crystal, symmetry, system, method, remark, result
Ni3V (100) surface, No. 59, slab thickness = 8.1 Å, DFT-PBEsol, -, electronic DOS in a window of about ±0.2 eV centered on the Fermi energy 0.900 states/eV per atom
Zr6N, C2/m, "As substituting for N, 1 in 4", HISS, -, electronic DOS in a window of about ±0.4 eV centered on the Fermi energy 0.498 states/eV per atom
Cu9Ti, No. 12, -, DFT (r2SCAN), -, electronic DOS in a window of about ±0.4 eV centered on the Fermi energy 0.402 states/eV per atom
As3CdCsMg3, No. 25, "neutral magnesium-on-cadmium antisite (Mg_Cd), 32-atom simulation cell, with respect to the elemental phases", MACE-MPA-0 (machine-learned potential), -, ΔEf -0.73 eV
MnPt2Ta (100) surface, No. 139, slab thickness = 5.8 Å, DFT-PBEsol, -, electron work function 4.76 eV
Sr2Zn4GaSn3, P-4m2, "In substituting for Sn (4-fold site), 1 in 12", DFT-PBEsol, -, substitution energy 0.21 eV
N3PZn2, No. 36, "selenium-for-phosphorus substitution (Se_P), on 1 of 6 sublattice sites", DFT (LDA), doubtful: it includes the strain energy of another functional's geometry, substitution energy 6.90 eV
AgAu2Zn4, No. 166, -, HSE12s, -, electronic DOS in a window of about ±0.2 eV centered on the Fermi energy 0.228 states/eV per atom
Ag5O4PSe, No. 129, "tin-for-phosphorus substitution (Sn_P), on 1 of 4 sublattice sites", hybrid DFT (HSE06), -, calculated maximum bandgap in the neighbourhood of the Fermi energy 1.172 eV; calculated energy gap between occupied and unoccupied states 0.000 eV
lead(II) titanate (010) surface, No. 12, slab thickness = 7.6 Å, DFT-PBEsol, -, calculated Eg 2.40 eV
RhNi5Cu6, P2/m, -, DFT (r2SCAN), doubtful, atomic volume 11.3 Å³ per atom
C4Hf2NbW (010) surface, No. 12, slab thickness = 6.3 Å, hybrid DFT (HSE06), -, electron work function 3.66 eV